PBE0@PBE predicts that the (001) facet of Li4NH (lithium nitride hydride) (I41/a, tetragonal) (7.4-Å-thick slab) has an electron affinity of 1.03 eV. HSE06@PBE predicts that the ZrSnS4(110) surface (Imma, orthorhombic) (5.1-Å-thick slab) has an electron affinity of 4.65 eV.